An ordered alloy with Si substituting for 1 of 2 Ge atoms in Ge [Fd3̄m, No. 227] (GeSi (F4̄3m), uncharged cell, pure shear stress on (111) along [112̄], other stresses zero) was studied in r²SCAN, where its length of the most stretched Ge–Si bond at 38.5% shear strain equals 2.481 Å.